Calculated properties

NiPdTaTe₃, neutral missing tantalum atom in a sheet, 36-atom supercell, referenced to the pure elements by DFT (PBEsol) -> formation energy 3.12 eV
Sc₃Y₃P₂As₃Sb (space group Cm) by WC -> density of states within about 0.4 eV of the Fermi level 0.151 states/eV per atom
In2GaAl2As5 (space group Imm2), (010) surface, 6.2 Å film by HISS+SOC -> ionization potential 5.63 eV
NbAlO₄ (space group P2/c), neutral missing aluminum atom, supercell size: 48 atoms by DFT (r2SCAN) -> mean outward shift of the defect site's first shell of neighbours 0.148 Å, largest shift of a host atom 0.262 Å